Calculated properties

[r2SCAN] Li2TlPO4 (space group #121): lowest optical phonon at the zone centre (negative if imaginary) = 52.92 cm⁻¹, mean electronic relative permittivity = 3.452, long-wavelength refractive index (mean over directions) = 1.858, birefringence (extraordinary less ordinary index) = -0.019
[PBEsol] AgPt (space group P4/nmm), 4 + 4 superlattice: density of states within about 0.4 eV of the Fermi level = 0.796 states/eV per atom